Simulation summary

According to RPA@r2SCAN, monoclinic Ti₆FeCo (C2/m) has an energy relative to the composition-weighted average of Ti₃Fe and Ti₃Co in their Immm forms of 3.543 meV/atom.